DFT results

| Compound | Space group | Theory | Result |
|---|---|---|---|
| Zr6Hg2C5 | R-3m | DFT (r2SCAN) | Wulff-averaged surface energy 1.34 J/m2; proportion of the equilibrium particle surface occupied by the dominant facet type 60 %; equilibrium morphology flatness 1.72; elongation of the equilibrium crystal shape 1; sphericity (Wulff construction) 0.81; formation energy of a 5 nm nanoparticle -0.665 eV/atom |
| Ba3 O1 Si1 | Cmcm, no. 63 | r2SCAN+rVV10 | Wulff-averaged surface energy 0.51 J/m2; proportion of the equilibrium particle surface occupied by the dominant facet type 29 %; equilibrium morphology flatness 1.49; elongation of the equilibrium crystal shape 1.05; sphericity (Wulff construction) 0.91; formation energy of a 5 nm nanoparticle -1.210 eV/atom |
| Cd30 Hg4 Te1 | P3, no. 143 | r2SCAN+rVV10 | Wulff-averaged surface energy 0.44 J/m2; proportion of the equilibrium particle surface occupied by the dominant facet type 55 %; equilibrium morphology flatness 2.26; elongation of the equilibrium crystal shape 1; formation energy of a 5 nm nanoparticle 0.092 eV/atom |
| Cs2 F1 La1 O12 Sb4 | R-3, no. 148 | r2SCAN+rVV10 | Wulff-averaged surface energy 0.42 J/m2; proportion of the equilibrium particle surface occupied by the dominant facet type 70 %; equilibrium morphology flatness 4.6; elongation of the equilibrium crystal shape 1; sphericity (Wulff construction) 0.64; formation energy of a 5 nm nanoparticle -2.002 eV/atom |